Computed values

crystal, space group, case, functional, remark, CBM effective mass [m₀]
potassium zinc cobalt hydride KZnCoH6, P312, at 5 GPa, r2SCAN meta-GGA, -, 1.24
lithium rhenium oxide Li3ReO4, Imm2, -, DFT (PBEsol), -, 1.88
cesium gallium telluride CsGaTe2, Ama2, under +1.5% shear between [100] and [001], optB88-vdW, -, 0.73
radium strontium oxide RaSrO4, C2/m, at 12 GPa, TASK, -, 0.54
Ag3F7Ge, R3m, lattice fixed to that of Ag3TiF7, DFT (PBEsol), -, 0.43
SnCd6Se5Te2, R3m, -, DFT (PBEsol), doubtful: the gap is so narrow that the bands may be inverted, 0.08
ZrPtS4, P2/m, -0.5% uniaxial strain along [001], r2SCAN+D3(BJ), -, 0.45
ordered MgMnS1.5Se0.5, R3m, lattice fixed to that of Mg2Cd2S3Se, r2SCAN meta-GGA, -, 0.20
magnesium tin oxide MgSn3O4, I4mm, -, r2SCAN+rVV10, -, 0.46
rhombohedral S2W, -, under +4.5% shear between [1-100] and [11-20], DFT-LDA, doubtful, 0.56
AlB2Ga2N5, R3m, -, TM, -, 0.42
Ca2Sb2SeSr2, I4/mmm, lattice fixed to that of Sr2Ca2Sb2S, rSCAN, -, 0.27